Simulation summary

Compound; Symmetry; Functional; ΔE_f [eV/atom]
C6H3Ag2ClO4S; P21/c; r²SCAN+rVV10; -0.4